Calculated properties

Crystal & Space group & Case & Functional & Result \\
\hline
AuCuTe$_{2}$ & P3m1, No. 156 & - & PBEsol & lowest optical phonon at the zone centre (negative if imaginary) 37.59 cm⁻¹; resistivity from phonons at 300 K (in the basal plane) 40.76 μΩ cm; resistivity from phonons at 300 K (along c) 53.73 μΩ cm; electron-phonon coupling constant λ 0.867; electrons' mean free path at 300 K 3.124 nm \\
SnCuLa$_{3}$Se$_{7}$ & P6$_{3}$, No. 173 & -3% [11$\bar{2}$0] uniaxial strain & PBEsol & lowest optical phonon at the zone centre (negative if imaginary) 36.46 cm⁻¹ \\